Computed values

2H-AlN, Zr atom occupying an Al lattice site, charge 0, spin 1/2, about Cs symmetry, nucleus: Al with 4 N at 1.87 to 1.92 Å, 3.01 Å from the atom with the most spin by HSE06 (remark: the isotropic part lacks core polarization) -> ²⁷Al principal hyperfine constant A_ii (smallest in magnitude) 27.1 MHz, intermediate-magnitude principal value of the ²⁷Al hyperfine tensor 27.7 MHz, aluminum-27 A-tensor principal value with the largest magnitude 28.8 MHz
alpha-Al₂O₃ [R3̄c], complex formed by a La atom occupying an Al lattice site and a Ca atom occupying an Al lattice site, charge 0, spin 1/2, about C1 symmetry, nucleus: Al with 6 O at 1.80 to 1.99 Å, 1.96 Å from the atom with the most spin by HSE06 (remark: the isotropic part lacks core polarization) -> ²⁷Al principal hyperfine constant A_ii (smallest in magnitude) -14.4 MHz, intermediate-magnitude principal value of the ²⁷Al hyperfine tensor -15.6 MHz, aluminum-27 A-tensor principal value with the largest magnitude -16.5 MHz